Relaxed structures from a DFT study of interstitial H near the interface of amorphous HfO2 on monolayer WSe2

They can include metastable forms and reference structures, such as a clean host or a free molecule. Learned potentials proposed many of the starting structures, and made any amorphous part.

A periodic cell (H9Hf50O104Se32W16, net moment 1 μB), relaxed in r2SCAN+rVV10:
211
Lattice="13.1978 0 0 0 11.4296 0 0 0 20.1295" pbc="T T T"
Se 5.301 0.645 1.542
Se 8.619 0.603 1.595
Se 11.922 0.618 1.613
Se 3.619 3.425 1.638
Se 0.357 3.454 1.619
Se 6.941 3.458 1.568
Se 10.286 3.456 1.587
Se 1.988 6.322 1.628
Se 5.255 6.335 1.577
Se 11.926 6.294 1.644
Se 8.614 6.358 1.553
Se 0.35 9.178 1.629
Se 6.977 9.228 1.593
Se 10.28 9.205 1.61
Se 1.995 0.581 1.668
Se 3.605 9.247 1.658
W 8.621 2.522 3.23
W 6.96 5.399 3.202
W 10.242 5.366 3.248
W 8.625 8.248 3.247
W 5.294 8.259 3.229
W 1.978 2.495 3.309
W 5.303 2.476 3.273
W 11.902 2.511 3.288
W 0.355 5.354 3.298
W 3.635 5.362 3.264
W 1.979 8.22 3.3
W 11.901 8.221 3.291
W 0.32 11.067 3.315
W 6.913 11.146 3.261
W 10.281 11.097 3.279
W 3.737 11.152 3.312
Se 8.604 0.633 4.922
Se 3.64 3.459 4.935
Se 6.986 3.491 4.872
Se 10.233 3.478 4.923
Se 1.995 6.312 4.946
Se 5.309 6.342 4.855
Se 8.59 6.331 4.889
Se 3.669 9.192 4.943
Se 6.952 9.2 4.9
Se 10.247 9.187 4.949
Se 2.009 0.584 4.973
Se 11.892 0.622 4.979
Se 5.378 0.67 5.05
Se 0.334 3.465 4.973
Se 11.877 6.307 4.952
Se 0.341 9.161 4.975
H 2.89 5.755 7.095
H 5.86 6.616 7.052
O 5.424 3.436 7.286
H 8.473 7.061 7.303
H 0.371 0.361 7.533
O 3.547 6.087 7.724
O 0.127 10.87 7.732
O 0.951 2.083 7.786
O 10.987 2.486 7.848
O 6.156 6.281 7.915
O 8.393 7.728 8.002
Hf 5.972 1.704 8.055
O 2.818 9.391 8.206
O 4.03 0.961 8.297
O 7.979 1.352 8.482
O 13.103 5.045 8.493
Hf 12.698 3.171 8.623
O 1.05 7.669 8.553
Hf 4.999 4.689 8.748
O 11.941 8.638 8.908
O 6.035 11.134 8.948
O 10.682 6.391 9.049
Hf 2.402 1.888 9.093
Hf 3.002 7.519 9.11
Hf 0.661 9.653 9.112
O 3.167 3.797 9.166
Hf 10.012 8.26 9.301
O 5.014 8.524 9.335
Hf 4.082 10.48 9.292
Hf 9.918 2.012 9.365
Hf 6.831 7.469 9.482
O 8.768 3.738 9.627
Hf 12.743 6.694 9.559
O 5.822 2.886 9.708
O 9.865 11.206 9.732
O 2.101 11.397 9.814
O 8.106 9.191 9.872
Hf 7.802 11.224 9.897
O 0.832 2.911 10.249
O 6.49 5.46 10.221
O 4.081 6.062 10.232
O 11.734 1.328 10.322
O 11.303 3.638 10.338
Hf 9.919 5.175 10.607
O 1.63 6.232 10.62
O 2.259 9.039 10.638
O 8.781 7.017 10.727
O 13.055 10.569 10.932
Hf 7.28 3.33 11.034
Hf 2.356 4.355 11.011
O 8.359 1.444 11.126
O 3.171 2.109 11.14
O 13.123 8.024 11.192
O 10.488 8.966 11.212
O 11.575 6.052 11.416
O 4.288 10.758 11.366
Hf 11.159 11.083 11.354
O 6.38 7.841 11.591
O 7.049 10.492 11.711
Hf 12.624 2.629 11.818
Hf 1.694 10.979 11.836
Hf 5.226 6.068 11.913
O 8.847 4.349 12.14
Hf 1.728 7.728 12.133
Hf 8.428 8.719 12.062
O 6.268 1.914 12.328
Hf 4.372 1.272 12.433
O 0.859 4.219 12.391
O 3.749 4.684 12.403
O 3.816 7.806 12.49
O 6.318 4.438 12.563
Hf 11.703 7.641 12.644
Hf 5.273 9.364 12.629
O 0.755 1.232 12.662
O 11.263 1.196 12.804
O 9.359 10.672 12.857
Hf 7.613 0.532 13.133
O 1.348 9.48 13.184
O 11.744 3.704 13.344
O 2.939 0.146 13.37
O 9.754 8.035 13.478
O 0.438 7.052 13.581
O 11.907 9.54 13.646
O 7.143 8.915 13.722
O 5.596 11.29 13.653
O 8.55 2.26 13.834
O 3.68 2.465 14.001
Hf 7.852 4.244 13.953
Hf 0.014 5.028 14.108
O 7.986 6.249 14.101
O 5.233 6.317 14.089
O 11.439 6.202 14.186
Hf 10.525 2.379 14.272
Hf 4.293 4.346 14.436
Hf 1.866 1.521 14.46
O 2.698 5.581 14.623
O 4.793 8.994 14.665
Hf 10.227 10.068 14.697
O 0.669 3.11 14.825
O 6.247 3.897 15.109
Hf 6.635 7.53 15.129
Hf 0.319 9.415 15.065
O 7.704 11.336 15.132
O 9.6 4.3 15.209
Hf 9.746 6.533 15.161
Hf 3.492 7.276 15.284
O 10.156 0.646 15.372
O 1.193 11.238 15.455
Hf 5.635 10.72 15.594
O 2.014 8.564 15.794
O 9.984 8.45 15.896
O 11.864 10.311 16.022
O 11.505 2.591 16.098
O 0.016 5.185 16.144
O 5.18 7.088 16.448
O 2.252 2.077 16.489
O 4.21 3.952 16.539
O 7.936 6.737 16.47
O 6.7 9.325 16.622
O 6.064 1.138 16.655
O 12.788 8.013 16.787
O 4.001 11.068 16.827
Hf 8.299 0.796 16.944
O 8.119 2.865 16.897
Hf 0.26 3.175 16.886
Hf 6.18 3.395 17.099
O 10.327 5.986 17.13
O 2.93 6.579 17.115
Hf 11.388 0.571 17.194
Hf 10.094 3.736 17.265
Hf 1.961 0.147 17.417
O 9.607 10.645 17.36
O 0.075 1.182 17.621
Hf 10.723 8.947 17.718
Hf 12.393 6.082 17.784
Hf 1.678 8.018 17.852
O 9.98 1.746 18.008
Hf 3.202 3.121 18.111
O 11.909 4.105 18.136
O 6.395 5.13 18.106
O 1.407 3.802 18.349
Hf 4.705 6.489 18.279
O 1.334 9.955 18.299
Hf 8.086 6.42 18.376
Hf 5.086 0.507 18.46
O 7.29 0.07 18.551
O 8.886 8.321 18.587
Hf 7.097 9.45 18.594
O 5.212 2.581 18.676
O 11.786 10.477 18.681
O 3.1 1.13 18.797
H 12.746 10.338 18.825
O 9.023 4.604 18.906
O 0.717 6.677 18.885
O 6.435 7.514 18.932
O 3.563 8.113 18.937
O 11.368 7.508 19.072
O 5.259 10.065 19.135
O 3.62 4.959 19.172
H 4.078 8.937 19.173
H 2.703 5.262 19.322
H 8.573 4.005 19.52
H 11.997 7.769 19.758

A periodic cell (H9Hf50O104Se32W16, charge -1), relaxed in r2SCAN+rVV10:
211
Lattice="13.1978 0 0 0 11.4296 0 0 0 20.1295" pbc="T T T"
H 13.153 7.258 0.549
Se 12.052 6.523 1.428
Se 5.279 0.73 1.615
Se 8.64 0.713 1.574
Se 11.925 0.725 1.639
Se 3.61 3.538 1.632
Se 0.341 3.557 1.623
Se 6.95 3.559 1.568
Se 10.296 3.599 1.609
Se 1.993 6.444 1.623
Se 5.26 6.422 1.574
Se 8.657 6.419 1.566
Se 0.358 9.301 1.624
Se 3.61 9.327 1.632
Se 6.985 9.298 1.588
Se 10.278 9.299 1.602
Se 1.977 0.705 1.657
W 8.622 2.614 3.236
W 0.3 5.502 3.247
W 6.953 5.486 3.209
W 8.623 8.317 3.243
W 5.291 8.352 3.223
W 6.975 11.215 3.243
W 1.981 2.608 3.312
W 5.299 2.638 3.269
W 11.883 2.625 3.304
W 3.638 5.46 3.268
W 10.25 5.462 3.33
W 1.997 8.348 3.293
W 11.915 8.293 3.255
W 0.349 11.188 3.335
W 3.646 11.201 3.311
W 10.266 11.197 3.277
Se 5.347 0.743 4.949
Se 8.607 0.723 4.924
Se 3.635 3.57 4.945
Se 6.991 3.594 4.87
Se 1.964 6.416 4.917
Se 5.304 6.442 4.858
Se 8.571 6.423 4.909
Se 6.96 9.289 4.886
Se 10.246 9.276 4.933
Se 2.002 0.708 4.992
Se 11.886 0.719 4.976
Se 0.325 3.595 4.959
Se 10.217 3.562 4.958
Se 11.885 6.426 4.966
Se 0.331 9.255 4.967
Se 3.673 9.276 4.951
H 5.883 6.638 7.044
H 2.919 5.748 7.072
O 5.466 3.415 7.272
H 8.501 7.063 7.294
H 0.402 0.337 7.532
O 3.575 6.073 7.705
O 0.158 10.844 7.724
O 0.982 2.05 7.759
O 10.99 2.503 7.806
O 6.182 6.288 7.9
O 8.431 7.718 8.005
Hf 5.991 1.702 8.077
O 2.86 9.359 8.187
O 4.059 0.935 8.276
O 7.995 1.342 8.457
O 13.126 5.003 8.508
O 1.076 7.645 8.539
Hf 12.72 3.12 8.598
Hf 5.032 4.688 8.725
O 11.972 8.621 8.91
O 6.062 11.116 8.943
O 10.716 6.367 9.042
Hf 2.43 1.864 9.077
O 3.213 3.768 9.132
Hf 3.022 7.495 9.109
Hf 0.689 9.627 9.107
Hf 9.952 2.01 9.336
Hf 10.049 8.233 9.311
O 5.049 8.503 9.348
Hf 4.107 10.455 9.284
Hf 6.872 7.461 9.485
O 8.797 3.734 9.609
Hf 12.776 6.663 9.556
O 5.848 2.878 9.703
O 9.897 11.209 9.694
O 2.133 11.371 9.798
O 8.154 9.181 9.872
Hf 7.834 11.212 9.883
O 11.834 1.312 10.179
O 0.885 2.902 10.214
O 6.524 5.463 10.193
O 4.104 6.021 10.218
O 11.319 3.605 10.325
Hf 9.955 5.159 10.611
O 1.664 6.212 10.597
O 2.295 9.006 10.615
O 8.835 7.008 10.737
O 13.09 10.544 10.919
Hf 7.328 3.303 11.024
Hf 2.404 4.339 10.983
O 8.397 1.43 11.092
O 3.213 2.084 11.115
O 13.157 7.997 11.188
O 10.533 8.966 11.222
Hf 11.205 11.105 11.287
O 11.615 6.034 11.406
O 4.304 10.739 11.354
O 6.429 7.822 11.596
O 7.079 10.481 11.691
Hf 12.678 2.623 11.77
Hf 1.734 10.954 11.835
Hf 5.264 6.045 11.898
O 8.886 4.314 12.133
Hf 1.76 7.707 12.131
Hf 8.486 8.739 12.075
O 6.309 1.892 12.316
Hf 4.404 1.266 12.432
O 0.919 4.189 12.367
O 3.8 4.647 12.378
O 6.369 4.426 12.523
O 3.857 7.779 12.471
O 0.774 1.199 12.637
O 11.253 1.257 12.627
Hf 5.315 9.355 12.6
Hf 11.738 7.629 12.655
O 9.386 10.633 12.881
Hf 7.659 0.498 13.143
O 1.402 9.45 13.158
O 11.799 3.693 13.298
O 2.971 0.133 13.363
O 9.779 8.037 13.522
O 0.466 7.041 13.576
O 5.617 11.271 13.622
O 7.204 8.931 13.723
O 11.97 9.469 13.719
O 8.595 2.222 13.809
Hf 7.864 4.192 13.947
O 3.696 2.449 13.992
Hf 0.053 5.006 14.094
O 8 6.198 14.118
O 5.266 6.281 14.068
Hf 10.574 2.372 14.209
O 11.459 6.17 14.156
Hf 4.28 4.332 14.426
Hf 1.872 1.491 14.462
O 2.695 5.585 14.557
O 4.858 8.98 14.619
O 0.666 3.062 14.804
Hf 10.281 9.955 14.776
O 10.479 0.556 15.121
O 6.238 3.842 15.076
O 9.623 4.237 15.145
Hf 6.663 7.525 15.092
Hf 0.376 9.318 15.108
O 7.68 11.423 15.14
Hf 9.772 6.464 15.169
Hf 3.545 7.279 15.226
O 1.191 11.222 15.441
Hf 5.62 10.736 15.576
O 2.208 8.657 15.752
O 10.176 8.296 15.992
O 11.487 2.58 16.086
O 13.18 5.112 16.099
O 11.946 10.152 16.165
O 5.218 7.11 16.416
O 2.274 2.059 16.47
O 4.206 3.973 16.529
O 7.954 6.843 16.471
O 13.131 7.838 16.605
O 6.662 9.377 16.641
O 6.035 1.135 16.687
O 3.997 11.069 16.809
O 8.098 2.863 16.887
Hf 0.228 3.178 16.882
Hf 8.232 0.778 17.014
O 2.978 6.539 17.029
O 9.552 10.638 17.003
Hf 11.395 0.554 17.052
Hf 6.164 3.373 17.078
O 10.207 5.818 17.099
Hf 10.09 3.713 17.251
Hf 1.913 0.11 17.402
O 0.059 1.148 17.584
Hf 12.399 6.136 17.769
Hf 1.718 7.957 17.779
O 9.945 1.649 17.93
Hf 10.623 8.978 17.862
O 6.435 5.119 18.05
Hf 3.178 3.098 18.087
O 11.905 4.103 18.114
Hf 4.713 6.435 18.22
O 1.369 9.894 18.259
O 1.383 3.716 18.375
Hf 8.118 6.404 18.354
Hf 5.026 0.501 18.453
O 7.274 0.038 18.606
Hf 6.983 9.412 18.622
O 5.188 2.575 18.675
O 8.811 8.386 18.657
O 3.071 1.108 18.79
O 0.827 6.526 18.774
O 11.393 7.506 18.811
O 11.523 10.639 18.759
O 8.999 4.566 18.922
O 6.42 7.465 18.924
O 3.595 8.029 18.933
O 3.578 4.954 19.133
H 12.409 10.53 19.135
H 2.661 5.279 19.244
H 4.069 8.867 19.183
O 5.179 10.08 19.181
H 8.532 3.987 19.54

A periodic cell (H9Hf50O104Se32W16, charge -1), relaxed in r2SCAN+rVV10:
211
Lattice="13.1978 0 0 0 11.4296 0 0 0 20.1295" pbc="T T T"
Se 10.379 3.22 1.334
H 10.382 4.754 1.288
Se 8.633 6.433 1.34
Se 8.67 0.61 1.523
Se 6.978 3.504 1.526
Se 2.053 0.592 1.633
Se 5.341 0.646 1.596
Se 12.003 0.588 1.575
Se 3.673 3.44 1.603
Se 0.447 3.469 1.558
Se 5.355 6.308 1.605
Se 11.967 6.331 1.631
Se 2.055 6.36 1.59
Se 0.42 9.19 1.608
Se 3.676 9.232 1.631
Se 7.026 9.227 1.572
Se 10.341 9.208 1.579
W 5.332 2.539 3.25
W 8.683 2.545 3.151
W 12.01 2.51 3.215
W 0.436 5.349 3.245
W 3.647 5.349 3.244
W 7.219 5.464 3.181
W 10.114 5.483 3.229
W 8.674 8.184 3.198
W 5.355 8.27 3.215
W 7.039 11.146 3.228
W 10.311 11.129 3.23
W 2.04 2.504 3.276
W 2.057 8.245 3.288
W 11.967 8.25 3.264
W 0.407 11.082 3.296
W 3.72 11.111 3.303
Se 7.065 3.522 4.833
Se 10.309 3.532 4.813
Se 5.41 6.303 4.792
Se 11.94 0.644 4.926
Se 5.418 0.666 4.949
Se 8.68 0.692 4.882
Se 0.387 3.479 4.924
Se 3.686 3.468 4.922
Se 2.033 6.326 4.928
Se 11.913 6.302 4.884
Se 3.74 9.179 4.943
Se 7.031 9.206 4.863
Se 10.296 9.204 4.897
Se 2.055 0.611 4.968
Se 8.669 6.405 5.008
Se 0.399 9.177 4.96
H 2.924 5.836 7.048
H 5.877 6.65 7.024
O 5.455 3.459 7.261
H 8.505 7.107 7.301
H 0.382 0.379 7.528
O 3.556 6.126 7.722
O 0.141 10.885 7.717
O 0.959 2.102 7.773
O 10.99 2.524 7.828
O 6.161 6.325 7.895
O 8.409 7.764 8.01
Hf 5.982 1.739 8.058
O 2.831 9.404 8.201
O 4.041 0.984 8.276
O 7.985 1.369 8.457
O 13.11 5.058 8.513
Hf 12.703 3.18 8.622
O 1.052 7.693 8.556
Hf 5.01 4.724 8.721
O 11.949 8.667 8.921
O 6.043 11.154 8.933
O 10.693 6.415 9.042
Hf 2.413 1.91 9.082
O 3.187 3.813 9.144
Hf 3 7.539 9.129
Hf 0.666 9.677 9.112
Hf 9.934 2.033 9.349
Hf 10.022 8.282 9.315
Hf 4.089 10.501 9.284
O 5.019 8.545 9.353
Hf 6.844 7.493 9.48
O 8.782 3.759 9.607
Hf 12.747 6.715 9.569
O 5.832 2.911 9.689
O 9.878 11.222 9.716
O 2.108 11.418 9.8
O 8.119 9.213 9.875
Hf 7.813 11.241 9.884
O 0.855 2.936 10.239
O 6.498 5.491 10.188
O 4.082 6.055 10.221
O 11.77 1.347 10.262
O 11.308 3.653 10.336
Hf 9.929 5.198 10.603
O 1.643 6.264 10.614
O 2.254 9.06 10.635
O 8.798 7.039 10.73
O 13.063 10.59 10.932
Hf 7.303 3.335 11.016
Hf 2.369 4.383 10.998
O 8.381 1.461 11.095
O 3.188 2.122 11.122
O 13.122 8.035 11.21
O 10.496 8.989 11.228
Hf 11.17 11.12 11.34
O 11.577 6.078 11.411
O 4.282 10.779 11.354
O 6.394 7.85 11.59
O 7.054 10.511 11.692
Hf 12.645 2.662 11.807
Hf 1.708 11.006 11.834
Hf 5.234 6.076 11.9
O 8.86 4.353 12.123
Hf 1.72 7.756 12.145
Hf 8.445 8.757 12.075
O 6.284 1.918 12.295
Hf 4.383 1.299 12.431
O 0.88 4.252 12.385
O 3.761 4.689 12.393
O 6.338 4.451 12.518
O 3.822 7.815 12.456
Hf 5.275 9.377 12.605
O 0.76 1.254 12.66
O 11.253 1.257 12.725
Hf 11.693 7.666 12.67
O 9.364 10.673 12.879
Hf 7.634 0.529 13.13
O 1.365 9.51 13.174
O 11.786 3.72 13.344
O 2.948 0.172 13.366
O 9.733 8.059 13.515
O 0.437 7.111 13.621
O 5.598 11.305 13.626
O 7.143 8.945 13.714
O 11.908 9.534 13.683
O 8.554 2.258 13.796
Hf 7.843 4.232 13.934
O 3.684 2.485 13.995
Hf 0.035 5.059 14.136
O 7.973 6.232 14.107
O 5.224 6.312 14.069
Hf 10.531 2.41 14.245
O 11.435 6.203 14.163
Hf 4.265 4.369 14.437
Hf 1.867 1.535 14.472
O 2.662 5.609 14.595
O 4.79 9.008 14.629
O 0.687 3.136 14.839
Hf 10.224 10.035 14.79
O 6.226 3.881 15.072
O 9.603 4.266 15.139
Hf 6.635 7.545 15.103
Hf 0.331 9.395 15.078
O 7.697 11.364 15.114
Hf 9.743 6.498 15.171
O 10.253 0.653 15.266
Hf 3.492 7.298 15.27
O 1.205 11.249 15.45
Hf 5.617 10.742 15.567
O 2.074 8.618 15.788
O 10.171 8.348 15.949
O 11.499 2.606 16.097
O 11.926 10.298 16.053
O 13.144 5.19 16.156
O 5.186 7.108 16.418
O 2.277 2.089 16.484
O 4.211 3.994 16.535
O 7.947 6.859 16.456
O 6.054 1.143 16.642
O 6.666 9.358 16.599
O 12.918 8.004 16.807
O 3.999 11.08 16.812
Hf 8.288 0.784 16.943
O 8.117 2.865 16.857
Hf 0.236 3.225 16.901
Hf 11.394 0.587 17.123
Hf 6.186 3.404 17.072
O 10.198 5.837 17.102
O 2.942 6.586 17.087
O 9.598 10.616 17.124
Hf 10.085 3.731 17.255
Hf 1.938 0.153 17.414
O 0.074 1.197 17.604
Hf 1.678 8.014 17.841
Hf 10.774 8.925 17.81
Hf 12.373 6.134 17.903
O 9.953 1.686 17.979
O 6.445 5.144 18.046
Hf 3.203 3.128 18.097
O 11.891 4.104 18.168
Hf 4.729 6.483 18.246
O 1.376 9.959 18.317
Hf 5.072 0.514 18.432
O 1.409 3.788 18.369
Hf 8.159 6.435 18.357
O 7.301 0.064 18.541
O 8.86 8.397 18.587
Hf 7.065 9.436 18.567
O 5.22 2.589 18.657
O 11.694 10.574 18.714
O 3.105 1.139 18.792
O 8.981 4.547 18.91
O 0.795 6.623 18.886
O 11.273 7.424 18.925
O 6.445 7.508 18.894
O 3.599 8.095 18.927
H 12.625 10.46 18.977
O 3.623 4.973 19.152
H 4.097 8.927 19.163
O 5.243 10.098 19.156
H 2.707 5.295 19.273
H 8.429 3.97 19.458

A periodic cell (H9Hf50O104Se32W16, charge -1), relaxed in r2SCAN+rVV10:
211
Lattice="13.1978 0 0 0 11.4296 0 0 0 20.1295" pbc="T T T"
Se 8.546 6.431 1.285
H 10.651 5.765 1.36
Se 8.66 0.688 1.54
Se 12.107 6.439 1.474
Se 2.028 0.638 1.646
Se 5.314 0.685 1.587
Se 11.962 0.657 1.588
Se 0.416 3.486 1.571
Se 3.657 3.477 1.613
Se 6.971 3.533 1.557
Se 10.329 3.513 1.588
Se 2.049 6.391 1.596
Se 5.299 6.365 1.583
Se 0.395 9.252 1.595
Se 3.652 9.275 1.627
Se 7.038 9.268 1.596
Se 10.277 9.258 1.581
W 8.652 2.576 3.204
W 0.414 5.377 3.241
W 7.124 5.513 3.171
W 10.108 5.55 3.194
W 8.668 8.086 3.196
W 5.327 8.308 3.212
W 11.931 8.28 3.23
W 7.013 11.23 3.233
W 10.279 11.195 3.242
W 2.022 2.55 3.29
W 5.316 2.57 3.26
W 11.989 2.55 3.254
W 3.646 5.389 3.251
W 2.027 8.289 3.281
W 0.372 11.122 3.298
W 3.702 11.149 3.305
Se 7.034 3.575 4.84
Se 10.288 3.588 4.844
Se 5.368 6.371 4.815
Se 7.045 9.235 4.832
Se 8.656 0.716 4.914
Se 11.919 0.667 4.947
Se 0.375 3.523 4.944
Se 3.671 3.51 4.935
Se 11.884 6.341 4.857
Se 2.006 6.367 4.921
Se 0.351 9.201 4.946
Se 3.714 9.217 4.94
Se 10.249 9.223 4.875
Se 2.031 0.642 4.968
Se 5.391 0.697 4.968
Se 8.617 6.358 5.029
H 5.875 6.661 7.037
H 2.901 5.768 7.088
O 5.468 3.442 7.264
H 8.505 7.069 7.322
H 0.399 0.35 7.522
O 3.565 6.099 7.709
O 0.158 10.855 7.707
O 0.967 2.071 7.759
O 10.977 2.526 7.802
O 6.163 6.321 7.901
O 8.422 7.737 8.021
Hf 5.982 1.723 8.068
O 2.849 9.379 8.191
O 4.048 0.96 8.273
O 7.985 1.359 8.452
O 13.112 5.022 8.51
O 1.064 7.666 8.541
Hf 12.704 3.138 8.605
Hf 5.025 4.71 8.72
O 11.962 8.643 8.915
O 6.049 11.139 8.945
O 10.705 6.39 9.047
Hf 2.419 1.887 9.075
O 3.202 3.79 9.127
Hf 3.011 7.516 9.12
Hf 0.679 9.649 9.105
Hf 9.938 2.03 9.332
Hf 10.038 8.256 9.321
Hf 4.094 10.479 9.285
O 5.032 8.525 9.36
Hf 6.858 7.483 9.489
O 8.786 3.754 9.608
Hf 12.764 6.683 9.561
O 5.839 2.9 9.697
O 9.885 11.228 9.695
O 2.12 11.394 9.795
O 8.141 9.203 9.88
Hf 7.821 11.232 9.886
O 11.824 1.336 10.175
O 0.876 2.926 10.217
O 6.511 5.488 10.188
O 4.088 6.029 10.222
O 11.307 3.627 10.328
Hf 9.942 5.18 10.614
O 1.652 6.239 10.598
O 2.275 9.031 10.619
O 8.824 7.029 10.746
O 13.078 10.567 10.918
Hf 7.315 3.32 11.021
Hf 2.394 4.364 10.982
O 8.383 1.45 11.09
O 3.202 2.106 11.114
O 13.141 8.016 11.197
O 10.52 8.988 11.228
Hf 11.194 11.128 11.286
O 11.601 6.054 11.41
O 4.283 10.762 11.357
O 6.415 7.84 11.6
O 7.06 10.501 11.693
Hf 12.668 2.652 11.774
Hf 1.723 10.977 11.835
Hf 5.249 6.064 11.9
O 8.875 4.33 12.133
Hf 1.741 7.732 12.137
Hf 8.467 8.759 12.08
O 6.295 1.912 12.313
Hf 4.39 1.289 12.435
O 0.905 4.223 12.369
O 3.784 4.666 12.384
O 6.359 4.446 12.516
O 3.841 7.798 12.461
O 0.76 1.225 12.642
O 11.237 1.282 12.623
Hf 5.295 9.372 12.601
Hf 11.718 7.65 12.662
O 9.368 10.653 12.883
Hf 7.643 0.515 13.144
O 1.391 9.477 13.162
O 11.796 3.711 13.31
O 2.955 0.158 13.365
O 9.759 8.058 13.528
O 0.451 7.081 13.598
O 5.6 11.291 13.623
O 7.178 8.948 13.725
O 11.953 9.491 13.716
O 8.579 2.239 13.806
Hf 7.847 4.21 13.944
O 3.68 2.47 13.996
Hf 0.045 5.035 14.108
O 7.981 6.214 14.117
O 5.24 6.296 14.069
Hf 10.558 2.392 14.207
O 11.444 6.189 14.158
Hf 4.256 4.356 14.431
Hf 1.857 1.511 14.464
O 2.664 5.606 14.565
O 4.827 8.997 14.62
O 0.667 3.099 14.815
Hf 10.264 9.976 14.78
O 7.668 0 15.138
O 10.456 0.58 15.124
O 6.217 3.857 15.069
O 9.61 4.253 15.139
Hf 6.643 7.541 15.096
Hf 0.357 9.335 15.109
Hf 9.754 6.48 15.173
Hf 3.513 7.297 15.241
O 1.178 11.241 15.443
Hf 5.601 10.749 15.576
O 2.177 8.674 15.773
O 10.183 8.309 15.989
O 11.482 2.598 16.083
O 13.156 5.144 16.118
O 11.94 10.18 16.152
O 5.19 7.117 16.414
O 2.26 2.079 16.476
O 4.194 3.998 16.535
O 7.942 6.872 16.465
O 6.639 9.387 16.634
O 6.022 1.147 16.683
O 13.094 7.869 16.654
O 3.979 11.087 16.81
O 8.088 2.867 16.867
Hf 0.217 3.204 16.887
Hf 8.224 0.785 17.007
O 2.944 6.557 17.047
O 9.551 10.646 17.001
Hf 11.387 0.57 17.052
Hf 6.156 3.385 17.07
O 10.19 5.828 17.102
Hf 10.079 3.725 17.242
Hf 1.904 0.131 17.404
O 0.049 1.173 17.589
Hf 12.385 6.155 17.81
Hf 1.696 7.985 17.811
O 9.934 1.66 17.929
Hf 10.62 8.979 17.86
O 6.429 5.131 18.041
Hf 3.169 3.117 18.088
O 11.889 4.117 18.13
Hf 4.699 6.447 18.22
O 1.36 9.925 18.284
O 1.377 3.761 18.37
Hf 8.111 6.409 18.357
Hf 5.018 0.516 18.453
O 7.262 0.048 18.598
O 8.794 8.414 18.628
Hf 6.968 9.42 18.617
O 5.18 2.591 18.668
O 11.532 10.64 18.747
O 3.061 1.13 18.793
O 11.327 7.489 18.846
O 8.98 4.546 18.899
O 0.783 6.602 18.854
O 6.398 7.48 18.904
O 3.587 8.045 18.938
O 3.578 4.962 19.148
H 12.429 10.531 19.098
H 4.069 8.884 19.175
O 5.161 10.093 19.175
H 2.661 5.286 19.259
H 8.496 3.969 19.507
